Simulation summary

Compound  Case  Functional  Remark  Result
RuO3···Si(O)(NH2)3 product complex formed from RuO4 and Si(NH2)3 in the gas phase  doublet; second reactant: a molecular model of a K centre, which is a threefold Si with an unpaired electron; surface modeled: silicon nitride  ωB97X-D3(BJ)  -  ΔS with respect to the free reactants at 298 K and 1 bar -161.0 J/(mol K); length of the extra ruthenium-nitrogen bond connecting the two reaction partners 2.53 Å; MBO of the extra Ru–N bond between the two reactants 0.25; Hirshfeld fragment charge (first reactant) -0.33 e; α minus β electron population on the first reactant's atoms 0.99
amorphous SiO2 surface with 4.1 F atoms per nm²  reaction F* + BuSH → SBu* + HF (BuSH = butanethiol), surface cell area 1.45 nm²  rev-vdW-DF2//r2SCAN+rVV10  r2SCAN+rVV10 missed its lab check on barriers; one patch of a glass that a learned potential made; the slab has a lower form  activation energy from the adsorbed state 1.66 eV; TS energy relative to separated reactants 1.09 eV
a-InGaZnO4 model prepared by cooling at 270 K/ps  24 In atoms, no defects, quench #8  HSE06 on r2SCAN geometries  such values missed their lab check, which had only other elements; a learned potential made the glass  site-averaged absolute value of C_Q for ¹¹⁵In (all In sites) 211 MHz; mean indium-115 quadrupolar coupling magnitude C_Q for the 15 atoms with 5 oxygen nearest neighbours 224 MHz; mean indium-115 quadrupolar coupling magnitude C_Q for the 9 atoms with 6 oxygen nearest neighbours 191 MHz
O at the bcc Mo Σ19 (116)[1-10] symmetric tilt boundary  one segregated atom for every 0.61 nm² of boundary  r2SCAN  this method missed its lab check  min E_seg vs. interstitial solute in bulk Mo (E_seg < 0: segregation favored) -2.74 eV
gaseous RuO  name: ruthenium monoxide  ωB97M-V//ωB97X-D3(BJ)  a ground state's spin is unsure  energy change of the cation on relaxation from the neutral geometry -0.05 eV
surface reaction SiI3N(C(CH3)(NCH3))(CH3)(ads) → Me-amd(ads) + SiI3(ads) on IrSi(011) (Si termination, b < a < c)  Me-amd: N,N'-dimethylacetamidinate  r2SCAN+rVV10//rev-vdW-DF2  the same calculation in rev-vdW-DF2 missed its lab check; a lower, chelated state may have been missed; the path may rise further; a lower path, on which other bonds change too, may exist; only an estimate, as no saddle converged; further bonds break past the saddle  energy barrier for the surface reaction from the adsorbed initial state 0.54 eV
otherwise Br-passivated Si(001)-2×1 surface  reaction Ge2H6(g) → GeH3* + GeH3* (dissociative adsorption) at the two atoms of one dimer (bare Si and bare Si), 2.36 nm² supercell  r2SCAN+rVV10  -  length of the shorter of the two newly formed Ge–Si bonds in the product 2.40 Å; longer of the two new Ge-Si bond distances in the product 2.40 Å
Mg-doped rocksalt ZnO with 25% of the cation sites substituted  zero pressure, one Zn36Mg12O48 SQS  PBEsol  the same calculation in r2SCAN+rVV10 missed its lab check  total energy relative to the wurtzite structure 110.2 meV per formula unit
amorphous HfO2 with a surface OH density of 6.7 nm⁻²  C atom (bonded to 2 N, and to Hf of the surface) of intact adsorbed 1,3-dimethylimidazol-2-ylidene, surface coverage 0.84 nm⁻²  r2SCAN ΔSCF on r2SCAN+rVV10 geometries  not checked against measurements; one small patch, and a learned potential made the glass  core-level C 1s binding-energy shift (relative to C bonded to 2 N in gaseous IMe) 0.19 eV; initial-state part of the C 1s shift (relative to C bonded to 2 N in gaseous IMe) 1.39 eV; final-state (screening) part of the C 1s shift (relative to C bonded to 2 N in gaseous IMe) -1.20 eV
gaseous SO2Cl2  name: sulfuryl chloride  ωB97X-D3(BJ)  -  Hirshfeld charge of the sulfur atom 0.50 e; Hirshfeld partial charge on each oxygen atom -0.26 e; Hirshfeld partial charge on each chlorine atom 0.01 e
amorphous InGaZnO_x (In/Ga/Zn molar ratio 10/1/1)  In atom (bonded to 6 O; 3.31 Å from the defect) at an O vacancy (charge +2; the missing O was bonded to 4 In; nearest metals In at 2.1 Å, In at 2.3 Å, In at 2.7 Å, In at 2.9 Å and In at 3.2 Å)  r2SCAN  such values missed their lab check, which had only other elements; a learned potential made the glass; the sign means little, as η is near 1  ¹¹⁵In NMR quadrupolar coupling parameter C_Q 75 MHz; quadrupolar asymmetry parameter ηQ 0.92
non-crystalline Ga-Zn oxide of metal composition Ga:Zn = 1:5  Zn atom (bonded to 4 O; 3.44 Å from the defect) at interstitial H (charge +1; as a hydroxyl; nearest metals Zn at 2.4 Å, Zn at 2.6 Å, Zn at 2.6 Å, Zn at 3.0 Å and Ga at 3.0 Å)  r2SCAN  not checked against measurements; a learned potential made the glass; without the cell's charged background, about 0.2 eV higher per unit of positive charge; with the core hole its sign may differ  initial-state contribution to the Zn 1s binding energy shift from the average over Zn atoms in the defect-free film 0.40 eV; initial-state contribution to the Zn 1s binding energy shift, referenced to the same atom with no defect present 0.17 eV
the aqueous reaction HF + Si(OH)3(OB(OH)2) → BF(OH)2 + Si(OH)4  undissociated molecules at 1 mol/L in pure water, no explicit solvent  r2SCAN-D4/SMD//B3LYP-D4  ωB97M-V favors borates' fluorination far too much, to judge by measurements; the continuum hydrates HF too weakly  Gibbs free energy change for the reaction at 25 °C -27.4 kJ/mol
Ta-doped 2H-WSe2 monolayer (free-standing) with Ta replacing W and a neighbouring adsorbed H atom  -  r2SCAN+rVV10  the same atoms are lower as another defect; not checked against measurements  formation energy when neutral (from bcc Ta, H2 gas and bcc W) -0.15 eV
gaseous Ta(O)H2  name: dihydridooxotantalum  PBE0-D3(BJ)//ωB97X-D3(BJ)  not checked against measurements; a ground state's spin is unsure  adiabatic electron affinity (AEA) 1.23 eV; vertical detachment energy of the anion 1.49 eV
clean Ru(0001) surface  reaction CoCp(CO)2 → Co(C5H5)(CO)* + CO* (CoCp(CO)2 = dicarbonyl(cyclopentadienyl)cobalt) at a full inhibitor layer of aniline (bound by aniline → C6H6N* + ½ H2; 1.9 per nm²), surface cell area 1.57 nm²  r2SCAN+rVV10  -  net Bader charge of the reacting Co atom at the TS 0.64 e; net Bader charge of the reacting C atom at the TS 0.34 e